DFT results

Q: What does GGA-PBE give for the (0001) surface of MnZn$_3$ (#194) (4.3 Å film)?
A: The net magnetization is 0.80 μB/atom.

Q: What does rev-vdW-DF2 give for a sheet of Fe2PBr (P4mm) (3 layers)?
A: The net magnetization is 1.12 μB/atom.

Task: estimate the GGA-PBEsol result for a (001) thin film of IrCo (about 9 Å thick ({311} on the underlying cubic axes), with Al for the outermost Ir) (remark: doubtful).
Answer: net magnetization 0.28 μB/atom

Task: estimate the GGA-PBEsol result for a (001) thin film of elemental iron (about 7 Å thick, with Mn for the outermost Fe).
Answer: net magnetization 2.47 μB/atom

Task: estimate the GGA-PBE result for LiCo$_3$Fe$_3$SiGe$_3$ (#160).
Answer: net magnetization 0.54 μB/atom

Task: estimate the GGA-PBE result for the (100) surface of CaMn$_5$S$_6$ (#12) (11.1 Å film) (remark: not the ground state).
Answer: net magnetization 1.99 μB/atom

Task: estimate the PW91 result for TiVO$_4$ (#65).
Answer: net magnetization 0.17 μB/atom

Task: estimate the LDA result for the (001) surface of rutile vanadium(IV) oxide (7.0 Å film).
Answer: net magnetization 0.18 μB/atom

Q: What does GGA-PBE give for the (010) surface of Li$_2$VO$_3$ (#9) (12.7 Å film)?
A: The net magnetization is 0.17 μB/atom.

Task: estimate the r²SCAN result for FeGeO6PbTa (No. 216).
Answer: net magnetization 0.50 μB/atom

Q: What does GGA-PBEsol give for the (010) surface of La$_2$FeO$_2$S$_2$ (#12) (5.8 Å film)?
A: The net magnetization is 0.48 μB/atom.

Task: estimate the GGA-PBEsol result for the (001) surface of Co2Cu3 (Immm) (12.2 Å film).
Answer: net magnetization 0.65 μB/atom

Task: estimate the GGA-PBEsol result for SrEuSiGe$_3$ (#44).
Answer: net magnetization 1.13 μB/atom

Q: What does revPBE give for the (100) surface of lithium iron arsenide (#129) (7.6 Å film)?
A: The net magnetization is 0.59 μB/atom.

Q: What does GGA-PBEsol give for a (111) thin film of nickel (about 14 Å thick)?
A: The net magnetization is 0.62 μB/atom.

Q: What does GGA-PBE give for the (110) surface of Fe2CoPd (P4/mmm) (5.8 Å film)?
A: The net magnetization is 1.98 μB/atom.

Q: What does r²SCAN+rVV10 give for the (010) surface of Fe$_2$CoNi (#8) (3.8 Å film)?
A: The net magnetization is 2.20 μB/atom.

Q: What does PBE+D3(BJ) give for a nanosheet of VSn$_2$PtS$_8$ (#3) (1 layer)?
A: The net magnetization is 0.08 μB/atom.

Task: estimate the GGA-PBEsol result for the (101) surface of CaCo$_2$As$_2$ (#139) (11.0 Å film).
Answer: net magnetization 0.06 μB/atom

Q: What does GGA-PBE give for MnSe (Fm-3m) (remark: not the ground state)?
A: The net magnetization is 2.26 μB/atom.

Q: What does BLYP give for the (110) surface of MoNiSi (F-43m) (7.8 Å film)?
A: The net magnetization is 0.14 μB/atom.

Q: What does PBEsol+U give for the (010) surface of chromous fluoride (#14) (6.9 Å film)?
A: The net magnetization is 1.33 μB/atom.

Q: What does RPBE give for the (0001) surface of corundum vanadium trioxide (#167) (7.1 Å film)?
A: The net magnetization is 0.67 μB/atom.

Q: What does LDA give for a (100) thin film of NiPt (about 9 Å thick ({111} on the underlying cubic axes), with Pd for the outermost Pt)?
A: The net magnetization is 0.51 μB/atom.